Ag1 Ir1 Sc2(110) slab [#225], 6.9 Å film; PBEsol; density of states N(E) averaged over approximately E_F ± 0.2 eV 0.817 states/eV per atom
Li2AuSn2 [I41/amd], (001) surface, 9.8 Å film; r2SCAN (remark: doubtful); density of states N(E) averaged over approximately E_F ± 0.2 eV 0.460 states/eV per atom
BaPdInGa [R3m]; rMGGAC; density of states N(E) averaged over approximately E_F ± 0.2 eV 0.727 states/eV per atom; average electron speed at the Fermi level 4.452 10⁵ m/s
Al1 Au2(010) slab [#36], 13.3 Å film; PBEsol; density of states N(E) averaged over approximately E_F ± 0.2 eV 0.253 states/eV per atom